DFT results

The (10-10) surface of Sc3RhGa3Si2 (space group P-62m) (17.0 Å film) was studied in HSE12, where its average DOS within approximately ±0.2 eV of the Fermi level equals 0.230 states/eV per atom. Within PBEsol+SOC, N_O (site 3 of 3) in InMgLiO₃ (space group Imm2, no. 44) (1 of 15 replaced) is found to have a total magnetic moment per cell of 0.999 μB, a largest local spin magnetic moment μ_spin of 0.512 μB and a maximum magnitude of the site-projected orbital moment of 0.008 μB.